Simulation summary

Q: What does vdW-DF-C09 give for Ta2P2TeSe [C2] (remark: doubtful: it includes the strain energy of another functional's geometry)?
A: The excess enthalpy over a mechanical mixture of Immm TaPSe and Immm TaPTe is 29.22 meV/atom.